DFT results

Compound, Space group, Case, Theory, Result
rhombohedral LaIrAl₂, R3m, "Ni(Ir), 1 in 16", vdW-DF2, density of states N(E) averaged over approximately EF ± 0.4 eV 0.682 states/eV per atom
monoclinic GaAl₄B₃N₈, Cm, "V(N)⁰ (site 2 of 8), 32-atom cell", DFT-r2SCAN, computed largest energy gap near the Fermi level 1.236 eV; computed energy gap between occupied and unoccupied states 0.782 eV
orthorhombic ordered PbS₀.₇₅Se₀.₂₅, Pmmm, "Te(Se), 1 in 4", rVV10, computed largest energy gap near the Fermi level 0.292 eV; computed energy gap between occupied and unoccupied states 0.292 eV
AuAg2In, I4/mmm, "(100) surface, 6.1 Å film", DFT-r2SCAN, avg. NN distance rNN 2.894 Å; slab thickness d between the centres of the outermost atoms 4.382 Å; minimum atomic pair distance r_min 2.815 Å